DFT results

transition-state theory on optB88-vdW//r²SCAN+rVV10 predicts that the reaction Hf(NMe2)4 → Hf(NMe2)3* + NMe2* (Hf(NMe2)4 = tetrakis(dimethylamido)hafnium) on clean (001) surface of C54-TiSi2 (1.57 nm² cell, gas at 10 Pa) (remark: r2SCAN+rVV10 missed its lab check on sticking probabilities; the product can fall back, so it assumes a further step that takes 1 s; the slab has a lower form) has a log10 of the net rate per site in s⁻¹, ignoring competing reactions (150 °C) of 2.1, a log10 of the net rate per site in s⁻¹, ignoring competing reactions (250 °C) of 1.9, a log10 of the net rate per site in s⁻¹, ignoring competing reactions (350 °C) of 1.8 and a log10 of the net rate per site in s⁻¹, ignoring competing reactions (450 °C) of 1.7.

transition-state theory on r²SCAN+rVV10 gives the reaction [C2H5O]* + Hf(NMe2)4 → NMe2* + [C2H5O]Hf(NMe2)3 (Hf(NMe2)4 = tetrakis(dimethylamido)hafnium) at a full inhibitor layer of ethanol (bound by EtOH + OH* → C2H5O* + H2O; 4.1 per nm²) on a-TiO2 with a surface OH coverage of 4.1 per nm² (1.46 nm² cell, gas at 10 Pa) (remark: not checked against measurements; no saddle was found; one patch of a glass that a learned potential made; the adsorbed product is only the whole precursor, with a bridging ligand; the products lie above the transition state; with estimated vibrations) a log10 of the net rate per site in s⁻¹, ignoring competing reactions (150 °C) of 3.6, a log10 of the net rate per site in s⁻¹, ignoring competing reactions (250 °C) of 3.8 and a log10 of the net rate per site in s⁻¹, ignoring competing reactions (350 °C) of 3.7.

transition-state theory on optB88-vdW//r²SCAN+rVV10 predicts that the reaction Ru(tmm)(CO)3 → Ru(tmm)(CO)2* + CO (Ru(tmm)(CO)3 = tricarbonyl(trimethylenemethane)ruthenium) at a full inhibitor layer of acetic acid (bound by AcOH + OH* → C2H3O2* + H2O; 3.4 per nm²), less one molecule per cell, on a-SiO2 with a surface OH coverage of 4.1 per nm² (1.45 nm² cell, gas at 10 Pa) (remark: not checked against measurements; one patch of a glass that a learned potential made; the slab has a lower form; with estimated vibrations) has a log10 of the net rate per site in s⁻¹, ignoring competing reactions (150 °C) of -13.0, a log10 of the net rate per site in s⁻¹, ignoring competing reactions (250 °C) of -10.8 and a log10 of the net rate per site in s⁻¹, ignoring competing reactions (350 °C) of -9.3.

transition-state theory on r²SCAN+rVV10 predicts that the reaction MoO2Cl2 → MoO2Cl* + Cl* at a full inhibitor layer of ethanol (bound by EtOH → C2H5O* + ½ H2; 5.9 per nm²) on bare (110) face of molybdenum (1.54 nm² cell, gas at 10 Pa) (remark: not checked against measurements; from a constrained structure, not a true saddle; the adsorbed precursor is ionized, so this holds only at about one per cell; the inhibitors move aside, over an unknown barrier; the top may be a constrained point on the way into the layer; with estimated vibrations) has a log10 of the net rate per site in s⁻¹, ignoring competing reactions (250 °C) of 4.2, a log10 of the net rate per site in s⁻¹, ignoring competing reactions (400 °C) of 4.2 and a log10 of the net rate per site in s⁻¹, ignoring competing reactions (550 °C) of 4.1.

transition-state theory on HSE06-D3(BJ)//r²SCAN+rVV10 predicts that the reaction O-H* + Hf(NEtMe)4 → O-Hf(NEtMe)3* + HNEtMe (Hf(NEtMe)4 = tetrakis(ethylmethylamido)hafnium) at a full inhibitor layer of acetic acid (bound by AcOH + OH* → C2H3O2* + H2O; 6.7 per nm²), less one molecule per cell, on a-HfO2 with a surface OH coverage of 6.7 per nm² (1.19 nm² cell, gas at 10 Pa) (remark: not checked against measurements; a surface atom is drawn up, over an unknown barrier; crowded by its periodic images; from a constrained structure, not a true saddle; one patch of a glass that a learned potential made; the separated products may be too high; the true top may be higher; with estimated vibrations) has a log10 of the net rate per site in s⁻¹, ignoring competing reactions (150 °C) of -9.5, a log10 of the net rate per site in s⁻¹, ignoring competing reactions (250 °C) of -9.1 and a log10 of the net rate per site in s⁻¹, ignoring competing reactions (350 °C) of -8.8.

transition-state theory on r²SCAN+rVV10 gives the reaction [C4H10O3Si]H* + MoCl5 → [C4H10O3Si]MoCl4* + HCl at a full inhibitor layer of butyltrihydroxysilane (bound by Si(nBu)(OH)3 + OH* → SiC4H11O3* + H2O; 3.6 per nm²), less one molecule per cell, on amorphous Al2O3 with 7.2 OH per nm² (1.11 nm² cell, gas at 10 Pa) (remark: not checked against measurements; one patch of a glass that a learned potential made; the reference layer relaxed to a lower form; the slab has a lower form; with estimated vibrations) a log10 of the net rate per site in s⁻¹, ignoring competing reactions (250 °C) of 3.3, a log10 of the net rate per site in s⁻¹, ignoring competing reactions (400 °C) of 2.6 and a log10 of the net rate per site in s⁻¹, ignoring competing reactions (550 °C) of 2.2.

transition-state theory on optB88-vdW//r²SCAN+rVV10 predicts that the reaction O-H* + MoF6 → O-MoF5* + HF on amorphous MoO3 with 4.1 OH/nm² (model of the native oxide on Mo) (1.46 nm² cell, gas at 10 Pa) (remark: r2SCAN+rVV10 missed its lab check on sticking probabilities; a higher saddle may lie on the way; an unconfirmed saddle; an upper limit; from a constrained structure, not a true saddle; one patch of a glass that a learned potential made) has a log10 of the net rate per site in s⁻¹, ignoring competing reactions (150 °C) of -9.2, a log10 of the net rate per site in s⁻¹, ignoring competing reactions (250 °C) of -7.5, a log10 of the net rate per site in s⁻¹, ignoring competing reactions (350 °C) of -6.2 and a log10 of the net rate per site in s⁻¹, ignoring competing reactions (450 °C) of -5.3.

transition-state theory on optB88-vdW//r²SCAN+rVV10 gives the reaction O-H* + Ru(EtCp)2 → O-Ru(EtCp)* + EtCpH (Ru(EtCp)2 = bis(ethylcyclopentadienyl)ruthenium) at a full inhibitor layer of (dimethylamino)trimethylsilane (bound by SiMe3(NMe2) + H* → SiC3H9* + C2H7N; 3.4 per nm²), less one molecule per cell, on Si(100)-(2×1) surface with one OH and one H per dimer and all OH groups aligned on one side of the row (1.18 nm² cell, gas at 10 Pa) (remark: not checked against measurements; a higher saddle may lie on the way; a spectator ligand has slipped on or left its metal; an unconfirmed saddle; the separated products may be too high; with estimated vibrations) a log10 of the net rate per site in s⁻¹, ignoring competing reactions (150 °C) of -33.3, a log10 of the net rate per site in s⁻¹, ignoring competing reactions (250 °C) of -27.5 and a log10 of the net rate per site in s⁻¹, ignoring competing reactions (350 °C) of -23.6.

transition-state theory on optB88-vdW//r²SCAN+rVV10 gives the reaction Ru(PhEt)(Et-chd) → Ru(PhEt)* + Et-chd (Ru(PhEt)(Et-chd) = (1-ethyl-1,4-cyclohexadiene)(ethylbenzene)ruthenium) at a full inhibitor layer of butanal (bound by butanal → C4H8O*; 0.9 per nm²) on non-crystalline Si3N4 with 4.3 surface NH2 and 4.3 surface NH per square nanometer (1.16 nm² cell, gas at 10 Pa) (remark: not checked against measurements; from a constrained structure, not a true saddle; its edge-sharing tetrahedra may be unusually reactive; one patch of a glass that a learned potential made; the slab has a lower form; with estimated vibrations) a log10 of the net rate per site in s⁻¹, ignoring competing reactions (150 °C) of -14.4, a log10 of the net rate per site in s⁻¹, ignoring competing reactions (250 °C) of -10.6 and a log10 of the net rate per site in s⁻¹, ignoring competing reactions (350 °C) of -8.1.

transition-state theory on r²SCAN+rVV10 gives the reaction Hf(NMe2)4 → Hf(NMe2)3* + NMe2* (Hf(NMe2)4 = tetrakis(dimethylamido)hafnium) at a full inhibitor layer of chlorotrimethylsilane (bound by SiMe3Cl → SiC3H9* + Cl*; 2.0 per nm²) on bare (110) face of tungsten (1.48 nm² cell, gas at 10 Pa) (remark: not checked against measurements; a product has no bond to the surface, and might desorb; from a constrained structure, not a true saddle; the inhibitors move aside, over an unknown barrier; the product can fall back, so it assumes a further step that takes 1 s; with estimated vibrations) a log10 of the net rate per site in s⁻¹, ignoring competing reactions (150 °C) of -6.1, a log10 of the net rate per site in s⁻¹, ignoring competing reactions (250 °C) of -8.6 and a log10 of the net rate per site in s⁻¹, ignoring competing reactions (350 °C) of -10.3.

transition-state theory on optB88-vdW//r²SCAN+rVV10 predicts that the reaction HfCp(NMe2)3 → C11H22HfN3* + H* (by C-H scission; HfCp(NMe2)3 = (cyclopentadienyl)tris(dimethylamido)hafnium) at a full inhibitor layer of ethanethiol (bound by EtSH → C2H5S* + ½ H2; 6.1 per nm²), less one molecule per cell, on bare (111) face of copper (1.48 nm² cell, gas at 10 Pa) (remark: not checked against measurements; a product has no bond to the surface, and might desorb; assumes that the H is carried off; the inhibitors move aside, over an unknown barrier; with estimated vibrations) has a log10 of the net rate per site in s⁻¹, ignoring competing reactions (150 °C) of -10.6, a log10 of the net rate per site in s⁻¹, ignoring competing reactions (250 °C) of -9.1 and a log10 of the net rate per site in s⁻¹, ignoring competing reactions (350 °C) of -8.0.

transition-state theory on r²SCAN+rVV10 predicts that the reaction RuO4 → RuO3* + O* at a full inhibitor layer of 1,2,4-triazole (bound by triazole → C2H2N3* + ½ H2; 5.6 per nm²), less one molecule per cell, on clean (100) surface of TiN (1.78 nm² cell, gas at 10 Pa) (remark: not checked against measurements; from a constrained structure, not a true saddle; the product can fall back, so it assumes a further step that takes 1 s; with estimated vibrations) has a log10 of the net rate per site in s⁻¹, ignoring competing reactions (150 °C) of -5.2, a log10 of the net rate per site in s⁻¹, ignoring competing reactions (250 °C) of -4.1 and a log10 of the net rate per site in s⁻¹, ignoring competing reactions (350 °C) of -3.3.

transition-state theory on r²SCAN+rVV10 gives the reaction O-H* + Hf(MeCp)2Me(OMe) → O-Hf(MeCp)2(OMe)* + CH4 (Hf(MeCp)2Me(OMe) = methoxo(methyl)bis(methylcyclopentadienyl)hafnium) on Cu2O(100) with 5.6 bridging OH/nm² (model of native copper oxide) (1.43 nm² cell, gas at 10 Pa) (remark: this method missed its lab check on sticking probabilities; with estimated vibrations) a log10 of the net rate per site in s⁻¹, ignoring competing reactions (150 °C) of 1.0, a log10 of the net rate per site in s⁻¹, ignoring competing reactions (250 °C) of 0.1, a log10 of the net rate per site in s⁻¹, ignoring competing reactions (350 °C) of -0.5 and a log10 of the net rate per site in s⁻¹, ignoring competing reactions (450 °C) of -0.9.

transition-state theory on r²SCAN+rVV10 predicts that the reaction Ru(dmbd)(CO)3 → C9H9O3Ru* + H* (by C-H scission; Ru(dmbd)(CO)3 = tricarbonyl(2,3-dimethylbutadiene)ruthenium) at a full inhibitor layer of pyridine (bound by pyridine → pyridine*; 2.5 per nm²) on bare (0001) face of ruthenium (1.57 nm² cell, gas at 10 Pa) (remark: not checked against measurements; assumes that the H is carried off; with estimated vibrations) has a log10 of the net rate per site in s⁻¹, ignoring competing reactions (150 °C) of -16.3, a log10 of the net rate per site in s⁻¹, ignoring competing reactions (250 °C) of -13.8 and a log10 of the net rate per site in s⁻¹, ignoring competing reactions (350 °C) of -12.0.

transition-state theory on ωB97M-V//r²SCAN+rVV10 gives the reaction O-[C3H9Si]* + Ru(EtCp)2 → O-Ru(EtCp)* + [C3H9Si]EtCp (Ru(EtCp)2 = bis(ethylcyclopentadienyl)ruthenium) at a full inhibitor layer of (dimethylamino)trimethylsilane (bound by SiMe3(NMe2) + H* → SiC3H9* + C2H7N; 3.9 per nm²), less one molecule per cell, on a-Ta2O5 with a surface OH coverage of 4.7 per nm² (1.27 nm² cell, gas at 10 Pa) (remark: not checked against measurements; a higher saddle may lie on the way; crowded by its periodic images; from a constrained structure, not a true saddle; one patch of a glass that a learned potential made; the slab has a lower form; with estimated vibrations) a log10 of the net rate per site in s⁻¹, ignoring competing reactions (150 °C) of -33.4, a log10 of the net rate per site in s⁻¹, ignoring competing reactions (250 °C) of -26.4 and a log10 of the net rate per site in s⁻¹, ignoring competing reactions (350 °C) of -21.8.

transition-state theory on ωB97M-V//r²SCAN+rVV10 predicts that the reaction Si-H* + Hf(NMe2)4 → Si-NMe2* + HfH(NMe2)3 (Hf(NMe2)4 = tetrakis(dimethylamido)hafnium) on H-terminated 4H-SiC(0001) (one H per surface Si atom) (0.98 nm² cell, gas at 10 Pa) (remark: r2SCAN+rVV10 missed its lab check on sticking probabilities; on the hexagonally stacked one of this polytype's two terraces; with estimated vibrations) has a log10 of the net rate per site in s⁻¹, ignoring competing reactions (150 °C) of -20.9, a log10 of the net rate per site in s⁻¹, ignoring competing reactions (250 °C) of -18.0, a log10 of the net rate per site in s⁻¹, ignoring competing reactions (350 °C) of -15.9 and a log10 of the net rate per site in s⁻¹, ignoring competing reactions (450 °C) of -14.4.

transition-state theory on r²SCAN+rVV10 predicts that the reaction MoCl5 → MoCl4* + Cl* at a full inhibitor layer of trimethoxy(propyl)silane (bound by Si(nPr)(OMe)3 → SiC6H15O3* + ½ H2; 1.8 per nm²), less one molecule per cell, on bare (111) face of platinum (1.67 nm² cell, gas at 10 Pa) (remark: not checked against measurements; the product can fall back, so it assumes a further step that takes 1 s; with estimated vibrations) has a log10 of the net rate per site in s⁻¹, ignoring competing reactions (250 °C) of 0.1, a log10 of the net rate per site in s⁻¹, ignoring competing reactions (400 °C) of 0.2 and a log10 of the net rate per site in s⁻¹, ignoring competing reactions (550 °C) of 0.3.

transition-state theory on r²SCAN+rVV10 gives the reaction MoO2Br2 → MoO2Br2* (in which the surface's N-H bond parts) on AlN(0001) with θ(NH2) = 0.75 and θ(NH3) = 0.25 per top-layer Al atom (1.00 nm² cell, gas at 10 Pa) (remark: this method missed its lab check on sticking probabilities; includes a surface proton's move; the polar slab has an unscreened field; the product can fall back, so it assumes a further step that takes 1 s; with estimated vibrations) a log10 of the net rate per site in s⁻¹, ignoring competing reactions (150 °C) of -5.4, a log10 of the net rate per site in s⁻¹, ignoring competing reactions (250 °C) of -7.1, a log10 of the net rate per site in s⁻¹, ignoring competing reactions (350 °C) of -8.3 and a log10 of the net rate per site in s⁻¹, ignoring competing reactions (450 °C) of -9.2.